Relaxed structures from a DFT study of interstitial C in Al7BN8 (Cm)

They can include metastable forms and reference structures, such as a clean host or a free molecule. Learned potentials proposed many of the starting structures, and made any amorphous part.

A periodic cell (Al42B6CN48, charge -2), relaxed in r2SCAN with forces of up to 0.26 eV/Å left:
97
Lattice="9.7657 0 0.0055 4.8829 -9.1373 0.0027 -0.0177 0 -10.5579" pbc="T T T"
N 7.987 -9.124 -10.539
Al 9.862 -9.111 -10.516
Al 9.703 -6.025 -10.526
N 8.016 -3.063 -10.535
Al 9.903 -3.054 -10.538
Al 9.718 0.001 -10.549
Al 2.642 -4.591 -9.663
N 5.374 -4.557 -9.743
N 10.552 -4.562 -9.726
Al 2.46 -1.481 -9.655
N 5.481 -7.646 -9.65
Al 7.366 -7.617 -9.637
N 10.313 -7.551 -9.618
Al 12.205 -7.573 -9.626
Al 7.311 -4.568 -9.649
Al 7.353 -1.586 -9.599
N 5.467 -1.529 -9.626
N 10.346 -1.495 -9.64
N 8.408 -5.235 -8.242
Al 4.924 -7.639 -7.871
Al 10.082 -4.659 -7.942
Al 9.794 -1.554 -7.854
Al 4.88 -1.437 -7.85
N 7.835 -7.863 -7.769
Al 9.739 -7.544 -7.836
N 12.795 -7.48 -7.806
N 3.081 -4.698 -7.785
Al 5.261 -4.536 -7.835
N 7.901 -1.521 -7.779
N 2.981 -1.418 -7.816
C 7.274 -4.227 -7.718
N 10.375 -9.063 -6.992
Al 12.219 -9.07 -6.971
N 5.478 -6.194 -6.967
Al 7.334 -6.119 -7.02
N 10.697 -6.124 -6.975
B 12.27 -6.097 -6.992
Al 2.515 -3.071 -6.989
N 10.398 -3.088 -7.017
N 0.781 -0.041 -7.018
B 2.406 -0.023 -7.034
N 5.573 -2.851 -6.919
B 7.232 -2.904 -6.926
N 2.955 -0.006 -5.389
Al 4.977 -9.126 -5.269
Al 9.732 -9.113 -5.274
Al 4.864 -6.09 -5.277
N 8.014 -6.085 -5.281
Al 9.89 -6.073 -5.275
N 12.754 -6.08 -5.344
N 7.847 -2.955 -5.322
Al 9.73 -3.035 -5.293
N 12.864 -9.098 -5.237
N 3.079 -3.029 -5.229
Al 4.945 -2.996 -5.216
N 5.484 -7.592 -4.355
Al 7.363 -7.575 -4.391
N 5.477 -4.569 -4.375
Al 7.36 -4.566 -4.425
Al 2.475 -4.53 -4.358
N 10.362 -4.529 -4.361
Al 2.456 -1.532 -4.364
N 10.348 -1.532 -4.358
N 10.358 -7.615 -4.344
Al 12.235 -7.618 -4.347
N 5.465 -1.451 -4.32
Al 7.348 -1.443 -4.33
Al 4.928 -7.624 -2.593
Al 9.811 -7.583 -2.572
N 7.901 -7.499 -2.555
N 7.898 -4.675 -2.564
Al 9.808 -4.568 -2.591
Al 4.952 -4.547 -2.588
Al 4.931 -1.503 -2.561
Al 9.816 -1.499 -2.58
N 12.778 -7.732 -2.508
N 3.028 -4.432 -2.516
N 3.014 -1.631 -2.523
N 7.903 -1.367 -2.494
N 5.679 -6.097 -1.781
N 10.575 -3.028 -1.753
N 5.519 -9.127 -1.713
Al 7.362 -9.12 -1.703
N 10.565 -9.111 -1.715
B 12.202 -9.13 -1.69
B 7.319 -6.106 -1.746
N 10.394 -6.072 -1.712
Al 12.234 -6.08 -1.691
B 2.449 -3.024 -1.72
N 5.541 -3.022 -1.736
Al 7.382 -3.043 -1.703
N 7.816 -6.099 -0.238
N 3 -2.997 -0.158
N 7.834 -0.001 -0.103
Al 4.998 -6.121 -0.018
N 12.903 -6.135 0.004
Al 4.879 -3.017 -0.019

A periodic cell (Al42B6CN48, charge +1, atomic moments summing to 0.6 μB), relaxed in r2SCAN with forces of up to 0.51 eV/Å left:
97
Lattice="9.7657 0 0.0055 4.8829 -9.1373 0.0027 -0.0177 0 -10.5579" pbc="T T T"
N 12.886 -6.102 -10.546
N 8.004 -3.052 -10.539
Al 9.888 -3.047 -10.548
N 3.116 -0.015 -10.548
Al 4.991 0 -10.535
Al 7.316 -4.608 -9.855
Al 7.356 -7.669 -9.673
Al 2.525 -4.59 -9.702
N 10.418 -4.602 -9.69
Al 2.458 -1.494 -9.66
N 5.479 -7.643 -9.643
N 10.35 -7.581 -9.63
Al 12.236 -7.576 -9.642
N 5.464 -4.554 -9.644
N 5.47 -1.548 -9.62
Al 7.348 -1.548 -9.634
N 10.341 -1.5 -9.634
N 8.173 -5.007 -8.068
Al 4.933 -7.6 -7.873
Al 9.814 -7.643 -7.86
Al 10.144 -4.654 -7.894
Al 4.909 -4.548 -7.854
Al 4.889 -1.469 -7.858
Al 9.81 -1.513 -7.855
N 7.898 -7.848 -7.817
N 12.8 -7.452 -7.79
N 2.982 -4.67 -7.813
C 7.611 -3.886 -7.819
N 7.889 -1.51 -7.769
N 2.984 -1.404 -7.806
N 5.679 -9.132 -7.014
N 10.398 -9.125 -6.979
N 10.626 -6.158 -6.981
N 5.544 -6.069 -7.01
B 12.231 -6.135 -6.963
N 10.363 -3.069 -7.014
Al 2.469 -3.023 -6.973
N 5.596 -2.965 -6.963
B 2.428 -0.039 -7.017
Al 12.234 -9.048 -6.949
Al 7.346 -6.337 -6.933
B 7.227 -2.748 -6.853
N 7.84 -9.134 -5.4
N 12.746 -6.079 -5.391
N 7.819 -2.96 -5.352
Al 4.986 -9.122 -5.256
Al 9.736 -9.125 -5.263
Al 4.87 -6.072 -5.274
N 8 -6.082 -5.267
Al 9.728 -3.027 -5.275
N 12.877 -9.101 -5.234
Al 9.881 -6.089 -5.247
N 3.084 -3.031 -5.248
Al 4.948 -3.014 -5.208
N 5.487 -7.573 -4.367
Al 7.363 -7.587 -4.352
N 10.363 -7.628 -4.35
N 5.475 -4.572 -4.362
Al 7.349 -4.574 -4.379
Al 2.468 -4.527 -4.365
N 10.35 -4.53 -4.372
Al 2.462 -1.539 -4.36
N 10.351 -1.534 -4.361
Al 12.244 -7.623 -4.344
N 5.465 -1.472 -4.332
Al 7.343 -1.428 -4.317
Al 4.938 -7.622 -2.587
Al 9.828 -7.603 -2.577
Al 4.945 -4.552 -2.579
Al 9.822 -4.574 -2.589
Al 4.932 -1.522 -2.561
Al 9.825 -1.501 -2.578
N 12.791 -7.733 -2.512
N 7.909 -7.497 -2.539
N 7.906 -4.682 -2.545
N 3.026 -4.437 -2.528
N 3.018 -1.648 -2.525
N 7.91 -1.371 -2.5
N 5.695 -6.092 -1.752
B 7.33 -6.124 -1.758
N 5.531 -9.129 -1.718
N 10.578 -9.128 -1.725
B 12.208 -9.13 -1.705
N 10.419 -6.086 -1.733
Al 12.257 -6.087 -1.709
B 2.444 -3.037 -1.739
N 5.538 -3.039 -1.712
Al 7.379 -3.027 -1.724
N 10.578 -3.039 -1.748
Al 2.487 -0.003 -1.71
N 7.861 -6.141 -0.209
N 12.731 -9.133 -0.106
N 2.982 -3.033 -0.14
Al 4.997 -6.114 0.002
Al 9.766 -6.099 -0.023
Al 4.871 -3.029 -0.004
Al 9.746 -0.001 -0.003

A periodic cell (Al42B6CN48, charge +1, atomic moments summing to 0.6 μB), relaxed in r2SCAN with forces of up to 0.61 eV/Å left:
97
Lattice="9.7657 0 0.0055 4.8829 -9.1373 0.0027 -0.0177 0 -10.5579" pbc="T T T"
Al 4.972 -6.132 -10.502
Al 9.724 -6.12 -10.547
N 12.869 -6.119 -10.529
Al 9.841 -3.061 -10.503
N 3.101 -0.035 -10.498
Al 4.981 -0.016 -10.531
Al 9.723 -0.023 -10.538
Al 2.46 -4.622 -9.66
N 5.463 -4.564 -9.653
Al 7.342 -4.58 -9.656
N 10.349 -4.61 -9.65
N 5.463 -7.679 -9.613
Al 7.339 -7.717 -9.565
N 10.355 -7.611 -9.631
Al 12.231 -7.616 -9.637
N 5.475 -1.568 -9.646
Al 7.35 -1.562 -9.647
Al 2.459 -1.481 -9.571
N 10.349 -1.519 -9.616
Al 4.94 -4.594 -7.869
Al 9.826 -4.578 -7.862
Al 4.94 -1.525 -7.861
N 7.907 -7.79 -7.754
Al 9.823 -7.65 -7.85
Al 4.927 -7.63 -7.845
N 12.78 -7.519 -7.818
N 3.023 -4.703 -7.829
N 7.91 -4.467 -7.826
N 7.898 -1.654 -7.835
Al 9.811 -1.547 -7.844
N 3.026 -1.406 -7.772
B 12.215 -6.151 -7.03
N 5.546 -6.109 -7.015
Al 7.384 -6.123 -7
N 10.573 -6.115 -7.024
Al 2.488 -3.059 -6.997
N 5.692 -3.056 -7.038
N 10.415 -3.061 -7.004
B 7.331 -3.019 -7.045
N 0.807 -0.02 -7.003
B 2.441 -0.017 -6.967
N 5.527 -0.021 -6.987
Al 7.365 -0.018 -6.992
N 12.768 -6.173 -5.502
N 7.855 -2.995 -5.517
N 2.959 -0.022 -5.364
Al 4.891 -6.133 -5.305
N 8.014 -6.094 -5.251
Al 9.897 -6.096 -5.255
Al 9.761 -3.061 -5.286
N 3.145 -3.049 -5.274
Al 5.005 -3.041 -5.28
Al 0.119 -0.02 -5.255
Al 4.858 -0.008 -5.274
N 8.012 -0.014 -5.271
Al 2.583 -4.636 -4.553
Al 7.345 -4.524 -4.603
Al 12.25 -7.667 -4.382
N 10.365 -7.643 -4.351
N 5.496 -4.608 -4.388
N 10.473 -4.545 -4.423
Al 2.473 -1.587 -4.354
N 5.475 -1.508 -4.35
Al 7.357 -1.488 -4.393
N 5.486 -7.607 -4.346
Al 7.365 -7.594 -4.344
N 10.358 -1.573 -4.334
N 8.115 -4.071 -2.929
N 2.978 -4.799 -2.733
Al 4.918 -7.682 -2.584
Al 9.821 -7.615 -2.575
Al 4.877 -4.639 -2.615
Al 10.689 -4.512 -2.608
Al 4.948 -1.544 -2.574
Al 9.779 -1.502 -2.58
N 12.779 -7.836 -2.528
N 7.907 -7.609 -2.485
N 3.028 -1.658 -2.456
N 7.877 -1.321 -2.525
C 7.796 -5.11 -2.277
B 7.327 -0.008 -1.751
Al 12.291 -6.268 -1.69
N 5.649 -6.175 -1.705
N 10.415 -6.089 -1.709
N 5.505 -3.103 -1.746
Al 7.333 -2.87 -1.689
N 10.669 -2.926 -1.655
N 0.64 -0.027 -1.701
Al 2.471 -0.021 -1.652
N 5.68 -0.011 -1.733
B 7.261 -6.357 -1.575
B 2.382 -2.644 -1.471
N 2.979 -3.004 -0.105
N 7.85 -0.021 -0.123
N 7.837 -6.21 -0.017
Al 4.886 -3.063 -0.003
N 7.994 -3.07 -0.004

A periodic cell (Al105B15CN120, charge +1, atomic moments summing to 0.6 μB), relaxed in r2SCAN:
241
Lattice="9.7746 -9.1373 5.2844 -9.7746 -9.1373 -5.2844 4.8652 -9.1373 -10.5552" pbc="T T T"
Al 0.039 -22.867 -13.143
Al 0.032 -19.803 -13.137
N -1.89 -19.693 -13.072
N -1.87 -16.894 -13.082
Al 0.048 -16.778 -13.144
Al -4.819 -16.735 -13.138
Al 0.06 -13.711 -13.145
N 0.79 -21.336 -12.299
B -2.452 -18.279 -12.27
N 0.627 -18.291 -12.276
N 0.8 -15.252 -12.301
N -4.23 -15.229 -12.265
Al -2.387 -15.247 -12.278
N 2.994 -15.324 -10.786
N -1.902 -12.111 -10.798
N 2.95 -21.342 -10.687
N -1.925 -18.269 -10.673
Al 4.85 -21.339 -10.56
Al -0.025 -18.281 -10.557
Al -4.897 -15.227 -10.552
Al 0.002 -12.184 -10.568
N 3.112 -24.373 -10.54
Al 0.09 -21.329 -10.546
N 3.105 -18.31 -10.547
N -1.748 -15.219 -10.528
Al 0.134 -15.228 -10.528
N 3.144 -12.18 -10.544
Al 4.854 -9.148 -10.545
Al -2.412 -13.642 -9.883
Al 2.581 -13.778 -9.841
Al 2.465 -19.795 -9.651
Al 2.484 -16.821 -9.657
N 5.46 -13.758 -9.657
N 0.699 -13.67 -9.692
N 5.477 -25.923 -9.633
Al 2.468 -22.887 -9.648
N 5.476 -22.831 -9.638
N 0.581 -19.785 -9.64
N 5.469 -19.843 -9.644
N 0.599 -16.782 -9.629
N 5.471 -16.755 -9.638
N -4.278 -16.72 -9.623
Al -2.4 -16.718 -9.619
N -4.255 -13.719 -9.642
N 0.594 -10.69 -9.624
Al 2.477 -10.71 -9.631
N 5.465 -10.645 -9.617
N -1.697 -13.185 -8.183
N 2.957 -13.967 -8.019
Al 4.95 -22.861 -7.859
Al 0.056 -19.826 -7.857
Al 4.933 -19.806 -7.866
Al 9.823 -19.823 -7.862
Al 0.055 -16.762 -7.851
Al 4.951 -16.805 -7.861
Al 4.854 -13.766 -7.896
Al -4.8 -13.708 -7.854
Al 0.968 -13.635 -7.874
Al -4.839 -10.664 -7.871
Al 0.035 -10.574 -7.87
N 3.027 -22.976 -7.801
N 7.916 -22.732 -7.814
N 7.905 -19.916 -7.839
N 3.018 -19.72 -7.806
N 3.031 -17.021 -7.803
N -1.86 -16.772 -7.756
Al 9.807 -16.759 -7.839
N 7.893 -16.634 -7.798
N 7.895 -13.847 -7.804
N -6.741 -10.796 -7.802
Al 4.962 -10.672 -7.835
N -1.864 -10.376 -7.816
N 3.039 -7.452 -7.807
N 3.023 -10.718 -7.721
C -1.961 -14.234 -7.54
N 0.645 -21.332 -6.992
Al 2.482 -21.342 -6.978
N 5.692 -21.324 -7.023
B 7.34 -21.278 -7.037
N 10.422 -21.33 -7.001
N 0.808 -18.297 -7.012
B 2.451 -18.334 -7.019
N 5.534 -18.306 -6.991
Al 7.371 -18.284 -6.992
N 10.572 -18.293 -7.004
Al 2.52 -15.441 -6.975
N -4.101 -15.296 -6.978
N 5.674 -15.252 -7.027
N 0.645 -15.224 -6.992
B 7.308 -15.241 -7.006
N 10.402 -15.241 -6.993
B -7.319 -12.189 -7.001
N -4.217 -12.176 -7.002
N 5.467 -12.238 -7.022
Al 7.331 -12.217 -6.992
Al -2.407 -11.924 -6.956
N -4.086 -9.125 -7.027
B -2.44 -9.078 -7.035
N 0.648 -9.087 -6.991
N 5.692 -9.138 -7.001
Al 2.482 -9.023 -6.955
B -2.482 -15.502 -6.857
N 0.905 -12.019 -6.941
B 2.372 -11.696 -6.736
N 2.975 -18.296 -5.391
N 12.728 -18.293 -5.362
N 7.838 -15.226 -5.406
N -6.803 -12.194 -5.401
N 2.967 -12.088 -5.384
N -1.92 -9.135 -5.404
N 2.983 -6.078 -5.394
N 3.125 -21.327 -5.254
Al 4.989 -21.312 -5.266
Al 0.117 -18.298 -5.253
Al 4.869 -18.284 -5.278
N 8.016 -18.255 -5.268
Al 9.89 -18.272 -5.253
N -1.926 -15.355 -5.289
Al -0.025 -15.254 -5.269
N 3.124 -15.241 -5.259
Al 5.005 -15.236 -5.265
Al 9.74 -15.229 -5.278
Al -4.904 -12.195 -5.281
N -1.764 -12.188 -5.271
Al 4.88 -12.171 -5.282
N 7.981 -12.19 -5.268
N -6.646 -9.151 -5.257
Al -4.769 -9.143 -5.267
Al -0.025 -9.117 -5.274
Al 0.118 -6.086 -5.262
Al 0.097 -12.171 -5.224
N 3.126 -9.103 -5.238
Al 5.009 -9.125 -5.244
N 0.607 -19.84 -4.352
Al 2.482 -19.841 -4.362
N 5.498 -19.78 -4.357
Al 7.37 -19.736 -4.395
N 5.484 -16.782 -4.361
Al 7.363 -16.773 -4.372
N 0.61 -16.747 -4.355
Al 2.488 -16.741 -4.351
N 10.368 -16.723 -4.354
Al 12.25 -16.719 -4.362
N -4.285 -13.698 -4.37
Al -2.409 -13.711 -4.382
N 0.594 -13.733 -4.376
Al 2.473 -13.74 -4.386
N 5.463 -13.677 -4.369
Al 7.353 -13.677 -4.368
N 10.359 -13.735 -4.357
N -4.285 -10.695 -4.364
N 5.488 -10.682 -4.359
Al 7.371 -10.697 -4.364
Al -7.286 -10.636 -4.365
Al -7.282 -7.656 -4.377
N -4.289 -7.597 -4.369
Al -2.409 -7.588 -4.384
N 0.611 -7.631 -4.364
Al 2.486 -7.614 -4.351
N 0.615 -4.549 -4.358
Al 2.49 -4.537 -4.358
Al -2.417 -16.875 -4.297
Al -2.406 -10.687 -4.349
N 0.593 -10.617 -4.345
Al 2.472 -10.554 -4.299
Al 0.065 -16.786 -2.574
Al 4.941 -16.736 -2.583
Al 9.82 -16.724 -2.58
Al 0.058 -13.709 -2.584
Al 4.933 -13.724 -2.586
Al 9.823 -13.692 -2.579
Al 0.053 -10.677 -2.567
Al 4.947 -10.673 -2.576
Al 4.935 -7.671 -2.571
Al 0.065 -7.615 -2.592
N -1.853 -7.522 -2.557
Al 0.072 -4.592 -2.585
N -1.855 -16.921 -2.48
N 7.907 -16.831 -2.526
N 3.025 -16.636 -2.516
N 3.018 -13.833 -2.546
N -1.858 -13.599 -2.538
N 7.906 -13.585 -2.528
N -1.858 -10.804 -2.524
N 7.912 -10.84 -2.518
N 3.03 -10.539 -2.501
N 3.031 -7.754 -2.515
N -1.842 -4.707 -2.532
N 3.063 -4.457 -2.518
B -2.417 -6.15 -1.754
N 0.653 -18.293 -1.704
Al 2.492 -18.286 -1.697
Al -2.395 -15.245 -1.708
N 0.808 -15.242 -1.743
B 2.437 -15.246 -1.725
N 5.526 -15.227 -1.72
Al 7.364 -15.211 -1.701
N 10.591 -15.212 -1.733
B 12.224 -15.199 -1.724
B -2.444 -12.203 -1.724
N 0.645 -12.197 -1.723
Al 2.485 -12.198 -1.707
N 5.694 -12.202 -1.742
B 7.334 -12.209 -1.732
Al -2.398 -9.156 -1.715
N 5.532 -9.173 -1.704
Al 7.37 -9.242 -1.668
N 0.811 -9.145 -1.736
B 2.443 -9.142 -1.701
N 0.673 -6.107 -1.739
Al 2.509 -6.102 -1.704
Al -2.379 -3.052 -1.719
N 0.833 -3.06 -1.741
N 2.969 -15.239 -0.133
N 7.862 -12.21 -0.12
N 2.968 -9.148 -0.125
Al 0.124 -15.239 0.018
Al 4.869 -15.237 -0.004
N 8.017 -15.236 0.018
N 3.13 -12.199 0.011
Al 5.008 -12.204 0.018
Al 9.76 -12.195 0.008
Al 0.115 -9.162 0.016
Al 4.867 -9.168 0.009
Al 0.022 -6.134 -0.028
N 3.117 -6.108 0.031
Al 0.153 -3.053 0.015
N 8.013 -9.19 0.051
Al 4.986 -6.126 0.06
Al 7.377 -13.753 0.914
Al 2.493 -13.687 0.905
N 5.497 -13.748 0.916
Al 2.484 -10.706 0.891
N 5.497 -10.661 0.92
Al 7.376 -10.674 0.929
N 5.475 -7.68 0.944
Al 2.487 -7.602 0.915
Al 2.477 -4.616 0.914
Al 9.845 -10.664 2.708
N 7.93 -10.551 2.768
B 7.341 -9.152 3.578

A periodic cell (Al42B6CN48, charge +1, net moment 1 μB), relaxed in HSE06 with forces of up to 0.27 eV/Å left:
97
Lattice="9.7657 0 0.0055 4.8829 -9.1373 0.0027 -0.0177 0 -10.5579" pbc="T T T"
Al 4.975 -6.134 -10.503
Al 9.722 -6.121 -10.55
N 12.87 -6.116 -10.529
Al 9.841 -3.06 -10.499
N 3.103 -0.036 -10.495
Al 4.985 -0.017 -10.531
Al 9.721 -0.024 -10.539
Al 2.459 -4.622 -9.66
N 5.46 -4.564 -9.654
Al 7.342 -4.581 -9.661
N 5.462 -7.681 -9.612
Al 7.34 -7.719 -9.563
N 10.354 -7.611 -9.632
Al 12.23 -7.613 -9.638
N 10.347 -4.612 -9.65
N 5.474 -1.57 -9.647
Al 7.351 -1.562 -9.645
Al 2.459 -1.478 -9.568
N 10.348 -1.518 -9.614
Al 4.943 -4.594 -7.869
Al 9.826 -4.58 -7.861
Al 4.943 -1.525 -7.861
Al 9.828 -7.652 -7.849
Al 4.93 -7.63 -7.844
N 12.78 -7.512 -7.818
N 3.023 -4.707 -7.827
N 7.907 -4.46 -7.826
N 7.899 -1.657 -7.83
Al 9.814 -1.548 -7.841
N 3.026 -1.4 -7.767
N 7.909 -7.797 -7.749
B 12.217 -6.153 -7.034
N 5.549 -6.109 -7.015
Al 7.387 -6.123 -7.003
N 10.578 -6.116 -7.024
Al 2.488 -3.059 -6.998
N 5.697 -3.056 -7.037
N 10.417 -3.063 -7.003
B 7.332 -3.016 -7.048
N 0.813 -0.021 -7
B 2.443 -0.016 -6.966
N 5.53 -0.022 -6.985
Al 7.367 -0.015 -6.992
N 12.766 -6.174 -5.512
N 7.852 -2.993 -5.525
N 2.955 -0.019 -5.366
Al 4.891 -6.134 -5.307
N 8.016 -6.096 -5.254
Al 9.9 -6.097 -5.255
Al 9.76 -3.062 -5.288
N 3.142 -3.046 -5.273
Al 5.004 -3.041 -5.282
Al 0.122 -0.02 -5.255
Al 4.855 -0.007 -5.275
N 8.011 -0.013 -5.27
Al 2.583 -4.638 -4.56
Al 7.338 -4.527 -4.618
Al 12.25 -7.664 -4.381
N 10.365 -7.645 -4.35
N 5.491 -4.608 -4.39
N 10.47 -4.544 -4.419
Al 2.47 -1.586 -4.352
N 5.471 -1.508 -4.351
Al 7.354 -1.486 -4.393
N 5.485 -7.608 -4.346
Al 7.365 -7.59 -4.339
N 10.354 -1.575 -4.334
N 8.093 -4.075 -2.927
N 2.985 -4.815 -2.742
Al 4.921 -7.682 -2.582
Al 9.826 -7.613 -2.573
Al 4.88 -4.644 -2.616
Al 10.7 -4.51 -2.604
Al 4.949 -1.544 -2.573
Al 9.78 -1.501 -2.579
N 12.781 -7.845 -2.525
N 7.907 -7.603 -2.476
N 7.874 -1.315 -2.523
N 3.027 -1.662 -2.448
C 7.783 -5.097 -2.278
B 7.329 -0.008 -1.753
Al 12.291 -6.277 -1.688
N 5.656 -6.178 -1.703
N 10.416 -6.086 -1.709
N 5.501 -3.105 -1.75
Al 7.325 -2.859 -1.681
N 0.642 -0.029 -1.701
N 5.685 -0.013 -1.733
B 7.264 -6.356 -1.578
N 10.673 -2.922 -1.649
Al 2.473 -0.019 -1.647
B 2.381 -2.638 -1.47
N 2.976 -2.999 -0.113
N 7.846 -0.02 -0.128
N 7.832 -6.216 -0.026
Al 4.885 -3.062 -0.006
N 7.993 -3.069 -0.003

A periodic cell (Al42B6CN48, charge +1, net moment 1 μB), relaxed in DD-RSH-CAM with forces of up to 0.14 eV/Å left:
97
Lattice="9.7657 0 0.0055 4.8829 -9.1373 0.0027 -0.0177 0 -10.5579" pbc="T T T"
Al 4.972 -6.135 -10.503
N 12.869 -6.117 -10.531
Al 9.843 -3.059 -10.499
N 3.102 -0.033 -10.493
Al 4.985 -0.017 -10.531
Al 9.723 -0.022 -10.538
Al 2.457 -4.622 -9.662
N 5.46 -4.564 -9.655
Al 7.341 -4.578 -9.663
N 10.347 -4.611 -9.65
N 5.463 -7.68 -9.611
Al 7.34 -7.716 -9.564
N 10.355 -7.612 -9.632
Al 12.23 -7.612 -9.639
N 5.475 -1.568 -9.646
Al 7.351 -1.562 -9.643
Al 2.458 -1.473 -9.567
N 10.348 -1.518 -9.613
Al 4.944 -4.594 -7.87
Al 9.826 -4.58 -7.862
Al 4.944 -1.524 -7.86
N 7.909 -7.794 -7.751
Al 9.829 -7.652 -7.849
Al 4.931 -7.629 -7.845
N 12.781 -7.514 -7.819
N 3.025 -4.703 -7.831
N 7.907 -4.463 -7.829
N 7.9 -1.655 -7.828
Al 9.815 -1.549 -7.841
N 3.026 -1.401 -7.769
B 12.217 -6.155 -7.033
N 5.549 -6.11 -7.017
Al 7.385 -6.123 -7.002
N 10.577 -6.117 -7.022
Al 2.488 -3.058 -6.997
N 5.696 -3.055 -7.036
N 10.417 -3.064 -7.004
B 7.332 -3.014 -7.044
N 0.811 -0.021 -6.999
B 2.442 -0.014 -6.966
N 5.531 -0.022 -6.986
Al 7.366 -0.015 -6.99
N 12.768 -6.174 -5.513
N 7.855 -2.995 -5.522
N 2.958 -0.019 -5.365
Al 4.891 -6.135 -5.31
N 8.013 -6.093 -5.253
Al 9.9 -6.097 -5.253
Al 9.765 -3.064 -5.288
N 3.14 -3.049 -5.273
Al 5 -3.041 -5.282
Al 0.12 -0.02 -5.255
Al 4.856 -0.007 -5.276
N 8.008 -0.013 -5.269
Al 2.582 -4.643 -4.562
Al 7.335 -4.523 -4.62
Al 12.249 -7.665 -4.382
N 5.488 -4.609 -4.395
N 10.475 -4.546 -4.417
Al 2.468 -1.586 -4.354
N 5.47 -1.51 -4.351
Al 7.353 -1.485 -4.394
N 5.483 -7.61 -4.347
Al 7.363 -7.59 -4.34
N 10.364 -7.645 -4.35
N 10.354 -1.574 -4.335
N 8.066 -4.08 -2.922
N 2.991 -4.832 -2.752
Al 4.921 -7.686 -2.581
Al 9.828 -7.614 -2.572
Al 4.883 -4.646 -2.619
Al 10.711 -4.514 -2.604
Al 4.947 -1.543 -2.572
Al 9.785 -1.5 -2.578
N 12.782 -7.847 -2.525
N 7.907 -7.604 -2.475
N 7.876 -1.317 -2.523
N 3.026 -1.657 -2.443
C 7.765 -5.094 -2.276
B 7.332 -0.01 -1.754
Al 12.296 -6.281 -1.692
N 5.653 -6.184 -1.7
N 10.424 -6.089 -1.71
N 5.498 -3.102 -1.75
Al 7.323 -2.852 -1.682
N 10.68 -2.925 -1.65
N 0.644 -0.029 -1.7
N 5.685 -0.015 -1.732
B 7.259 -6.36 -1.575
Al 2.474 -0.014 -1.644
B 2.38 -2.629 -1.465
N 2.978 -2.992 -0.112
N 7.851 -0.02 -0.123
N 7.835 -6.217 -0.026
Al 9.744 -6.122 0.006
Al 4.886 -3.06 -0.007
N 7.994 -3.066 -0.004

A periodic cell (Al42B6CN48, charge +1, atomic moments summing to 0.6 μB), relaxed in r2SCAN with forces of up to 0.37 eV/Å left:
97
Lattice="9.7657 0 0.0055 4.8829 -9.1373 0.0027 -0.0177 0 -10.5579" pbc="T T T"
Al 9.872 -9.115 -10.528
Al 14.613 -9.129 -10.547
N 12.899 -6.093 -10.547
N 8.007 -3.039 -10.531
Al 9.889 -3.042 -10.534
Al 7.333 -4.611 -9.889
Al 2.571 -4.504 -9.837
Al 7.342 -7.653 -9.674
N 10.46 -4.592 -9.697
N 5.485 -4.531 -9.664
Al 2.472 -1.472 -9.667
N 5.46 -7.625 -9.63
N 10.344 -7.561 -9.615
Al 12.224 -7.551 -9.624
N 5.474 -1.527 -9.628
Al 7.353 -1.548 -9.617
N 10.354 -1.492 -9.631
N 8.096 -5.071 -8.209
N 2.966 -4.327 -8.017
Al 9.771 -7.638 -7.86
Al 10.68 -4.632 -7.882
Al 4.864 -4.493 -7.894
Al 4.915 -1.453 -7.863
Al 9.819 -1.525 -7.852
N 7.869 -7.82 -7.81
Al 4.943 -7.591 -7.85
N 7.904 -1.527 -7.761
N 3.012 -1.3 -7.815
N 12.788 -7.479 -7.725
C 7.78 -4.036 -7.557
N 5.67 -9.125 -7.01
B 7.318 -9.131 -7.034
N 10.398 -9.109 -6.971
Al 7.32 -6.275 -6.965
N 5.494 -6.027 -7.031
N 10.403 -3.054 -6.988
N 5.641 -2.96 -6.981
Al 2.513 -2.863 -6.969
Al 12.229 -9.116 -6.922
N 10.658 -6.215 -6.929
B 7.256 -2.784 -6.859
B 12.138 -6.494 -6.746
N 7.839 -9.118 -5.403
N 12.738 -6.138 -5.383
Al 9.729 -9.114 -5.258
Al 4.881 -6.075 -5.287
N 7.984 -6.063 -5.282
N 3.112 -3.024 -5.252
Al 9.731 -3.018 -5.268
N 7.825 -2.919 -5.298
Al 4.991 -9.12 -5.25
N 12.876 -9.101 -5.211
Al 9.847 -6.076 -5.22
Al 4.981 -3.004 -5.221
N 5.485 -7.566 -4.368
Al 7.36 -7.574 -4.371
N 5.472 -4.573 -4.375
Al 7.353 -4.553 -4.38
Al 2.468 -4.521 -4.378
N 10.358 -4.525 -4.372
Al 2.472 -1.523 -4.367
N 10.363 -1.526 -4.354
Al 12.235 -7.656 -4.282
N 10.36 -7.618 -4.339
N 5.474 -1.456 -4.335
Al 7.35 -1.418 -4.277
Al 4.951 -7.613 -2.584
Al 9.824 -7.588 -2.566
N 7.912 -7.487 -2.557
N 7.919 -4.674 -2.55
Al 9.835 -4.557 -2.584
Al 4.955 -4.542 -2.589
N 3.039 -4.436 -2.551
Al 4.941 -1.506 -2.567
Al 9.838 -1.485 -2.572
N 12.803 -7.732 -2.483
N 3.028 -1.622 -2.549
N 7.923 -1.347 -2.466
N 5.701 -6.082 -1.759
B 7.34 -6.124 -1.768
B 2.46 -2.986 -1.758
N 5.537 -9.114 -1.705
Al 7.374 -9.123 -1.719
N 10.581 -9.113 -1.714
B 12.216 -9.121 -1.679
N 10.424 -6.074 -1.725
Al 12.262 -6.078 -1.715
N 5.556 -3.025 -1.736
Al 7.394 -3.019 -1.723
N 10.582 -3.02 -1.744
N 7.863 -6.147 -0.24
N 3.014 -2.965 -0.23
N 12.73 -9.119 -0.073
N 8.015 -9.126 0.005
Al 5.011 -6.093 -0.004
Al 9.77 -6.075 -0.011
Al 4.904 -3.007 -0.026
